First-principles data

Q: What does PBE+D3 give for Al2AsNO8 in P222, no. 16?
A: The computed energy band gap is 2.69 eV.

Q: What does PBEsol+D3 give for K6NCl3 in Fm-3m?
A: The computed energy band gap is 0.00 eV.

Q: What does DFT-PBEsol give for CdSnTe3 in R3m, no. 160?
A: The electronic DOS in a window of about ±0.2 eV centered on the Fermi energy is 0.580 states/eV per atom.

Task: estimate the DFT-r2SCAN result for SrVBi2 in I4/mmm (-1.5% biaxial strain in the (001) plane).
Answer: net magnetization 0.75 μ_B/atom